DFT results

V_Ga–3H near the a-Al₂O₃/a-InGaZnO₄ interface, 0.4 Å into the amorphous InGaZnO4 from interface 1 / DFT-HSE06 (remark: one site in one model; includes a wider rearrangement of the stack; not checked against measurements) / binding energy (positive if bound) relative to 3 free H atoms (charge +2 before and after): 12.60 eV / binding energy (positive if bound) relative to 3 free H atoms (charge +1 before and after): 11.65 eV / binding energy (positive if bound) relative to 3 free H atoms (charge 0 before and after): 13.49 eV / binding energy (positive if bound) relative to 3 free H atoms (Fermi level at mid-gap of amorphous InGaZnO4): 12.46 eV